gaseous As(OEt)3, name: triethoxyarsine by G0W0@ωB97X-D3(BJ)//ωB97X-D3(BJ) (remark: not checked against measurements) → binding energy of occupied level 16 (counted from the highest, with levels of like energy grouped) 20.3 eV, binding energy of occupied level 17 (counted from the highest, with levels of like energy grouped) 20.9 eV, binding energy of occupied level 18 (counted from the highest, with levels of like energy grouped) 24.1 eV, binding energy of occupied level 19 (counted from the highest, with levels of like energy grouped) 30.4 eV, binding energy of occupied level 20 (counted from the highest, with levels of like energy grouped) 31.5 eV
gaseous GeCl3(NSi2H6), name: trichloro(disilylamino)germane by G0W0@ωB97X-D3(BJ)//ωB97X-D3(BJ) (remark: not checked against measurements) → binding energy of occupied level 16 (counted from the highest, with levels of like energy grouped) 25.3 eV, binding energy of occupied level 17 (counted from the highest, with levels of like energy grouped) 25.9 eV, binding energy of occupied level 18 (counted from the highest, with levels of like energy grouped) 27.0 eV
gaseous GePhCl3, name: trichloro(phenyl)germane by G0W0@ωB97X-D3(BJ)//ωB97X-D3(BJ) (remark: not checked against measurements) → binding energy of occupied level 16 (counted from the highest, with levels of like energy grouped) 20.2 eV, binding energy of occupied level 17 (counted from the highest, with levels of like energy grouped) 24.1 eV, binding energy of occupied level 18 (counted from the highest, with levels of like energy grouped) 24.9 eV, binding energy of occupied level 19 (counted from the highest, with levels of like energy grouped) 26.1 eV, binding energy of occupied level 20 (counted from the highest, with levels of like energy grouped) 27.0 eV